First-principles data

r2SCAN+D3(BJ)-ATM gives substitutional Zr on the Sc site (Zr_Sc) in ScSi2TaO8 [I-4, tetragonal] (1-in-4 replacement) a net spin magnetisation per cell of 1 Bohr magnetons and a maximum site-projected spin moment of 0.138 Bohr magnetons.
PET-OMAD-S (machine-learned potential) gives Na2CdBrCl3 [Amm2, orthorhombic] an aggregate shear-wave velocity V_S of 1.705 km/s and a Debye temperature from elastic constants of 191.6 K.
r2SCAN gives the SrLa7(100) surface [Immm, orthorhombic] (film 9.2 angstroms in thickness) an average distance from each atom to its closest neighbor of 3.573 angstrom, a distance between the top and bottom atomic planes of the slab of 8.292 angstrom and a shortest nearest-neighbor distance of 3.412 angstrom.
r2SCAN predicts that a neutral Cd-on-Zn antisite (Cd_Zn) (site 1 of 3) in Cd2HgZn3S6 [Pm, monoclinic] (24-atom simulation cell, with respect to the elemental phases) has a ΔE_f of 0.43 eV.
PBEsol gives the La4CuZn(110) surface [P4/mmm, tetragonal] (film 10.5 angstroms in thickness) an electron work function of 2.98 eV.
LDA predicts that ordered Zr0.5Ti0.5Te3 [P-1, triclinic] (remark: doubtful: it includes the strain energy of another functional's geometry) has a formation enthalpy of -0.62 eV/atom.
r2SCAN gives Pd2AgSn8 [C2/m] a near-Fermi-level density of states (DOS, window half-width ≈ 0.4 eV) of 0.408 states/eV per atom.
r2SCAN predicts that the AgInBi(001) surface [Immm, orthorhombic] (film 11.7 angstroms in thickness) has an electron work function of 4.27 eV.
r2SCAN gives a neutral Al vacancy (next to 6 Al and 6 Mo) in Nb3Mo3Al2C4 [P3m1] (48-atom cell) a mean outward displacement of first-shell atoms from the defect site of 0.002 angstrom and a largest atomic shift in the host crystal of 0.154 angstrom.
PBEsol gives the (110) surface of Ru3Ir2NiAl2 [P4/mmm] (5.8 Å film) an electron work function of 5.04 eV.
HSE06 predicts that Co3Ni2ZnSi9 [C2/c, monoclinic] (dopants far apart) (remark: doubtful: it includes the strain energy of another functional's geometry) has an E(pair) − E(isolated defects) of 0.125 eV.
HSE06 predicts that the (010) surface of lead monoxide (PbO) [P212121, orthorhombic] (film 8.2 angstroms in thickness) has an average distance from each atom to its closest neighbor of 2.208 angstrom and a shortest nearest-neighbor distance of 2.198 angstrom.